First-principles data

| Crystal | Symmetry | System | measured | Theory | Remark | Result |
|---|---|---|---|---|---|---|
| alpha-Hg2MoO4 | C2/c | sheet, 2 layers | - | r2SCAN meta-GGA | - | calculated smallest valence-to-conduction band gap at the same k-point 2.496 eV |
| orthorhombic TaMo₄ | No. 69 | (010) face, 8.9 Å thick layer | - | DFT-LDA | - | surface energy σ 3.12 J/m² |
| monoclinic B₂NAs | No. 12 | (010) face, 3.9 Å thick layer | - | r²SCAN+rVV10 | - | average DOS within approximately ±0.2 eV of the Fermi level 0.212 states/eV per atom |
| hcp Tc | - | (0001) face, 17.6 Å thick layer | - | DFT (PBE) | - | mean nearest-neighbour (NN) spacing 2.619 Å; film thickness t from the outermost nuclear positions 15.27 Å; smallest interatomic separation 2.590 Å |
| ordered Ba₀.₅Sr₀.₅Bi₂O₄ | - | 2D slab | - | rSCAN | doubtful | valence band maximum below the vacuum level 5.13 eV |
| trigonal ordered Ga₀.₅Al₀.₅BN₂ | No. 156 | - | - | r²SCANh | - | calculated largest gap near E_F 4.793 eV; calculated gap between the highest occupied and lowest unoccupied levels 4.793 eV |
| tetragonal RuCoNi₂Si₈ | No. 123 | - | - | DFT (PBE) | - | average DOS within approximately ±0.4 eV of the Fermi level 0.308 states/eV per atom |
| monoclinic Mg₅ZnO₆ | No. 10 | Cu_Zn, 1 in every 4 substituted | - | DFT (PBE) | - | calculated largest gap near E_F 2.153 eV; calculated gap between the highest occupied and lowest unoccupied levels 0.143 eV |
| LaCI | C2/m | sheet, 1 layer | - | PBE+D3(BJ) | - | cleavage energy E_cl 0.25 J/m² |
| CdZnO2 | R3m | (11-20) surface, 5.0 Å film | - | DFT (PBEsol) | - | mean nearest-neighbour (NN) spacing 1.944 Å; film thickness t from the outermost nuclear positions 3.618 Å; smallest interatomic separation 1.849 Å |
| W2NiCuAl4 | P4/mmm | neutral Cu vacancy, 32-atom cell | - | DFT (PBEsol) | - | average displacement of first-nearest-neighbor atoms away from the defect site -0.008 Å; largest displacement magnitude among host-lattice atoms 0.019 Å |
| NiGa₂S₄ | - | In_Ga in a sheet, 1 in every 8 substituted | - | DFT (PBE) | not the ground state | a-axis lattice constant 3.684 Å; thickness t measured between outermost atomic centres 9.032 Å; mean dopant-site bond length (CN = 4) 2.470 Å; ΔA_atom/A_atom 1.169 % |
| zinc blende TaC | - | (110) face, 5.1 Å thick layer | TaC (phase not stated): mean surface energy = 1.29 J/m² (1373 K) | rev-vdW-DF2 | doubtful: it includes the strain energy of another functional's geometry | surface energy σ 2.46 J/m² |
| monoclinic ordered Al₀.₂₅In₀.₂₅Ga₀.₅P₀.₇₅As₀.₂₅ | No. 6 | - | - | DFT (PBEsol) | - | mean bond length at the In site for 4-fold coordination 2.515 Å; mean bond length at the Al site for 4-fold coordination 2.415 Å |
| NaCl-type HoS | - | (110) face, 3.9 Å thick layer | - | revPBE | - | total magnetic moment per atom 2.37 μB per atom |
| 2H delafossite CuInO₂ | - | (112̄0) face, 5.0 Å thick layer | - | PBE+D4 | - | calculated bandgap energy 0.20 eV |